Calculated properties

With PBE+D3(BJ), we obtain for ordered InSe₀.₇₅S₀.₂₅ (space group R3m) ((0001) biaxial strain, ε = -1.6%) a strain perpendicular to the (0001) plane of 1.398 %.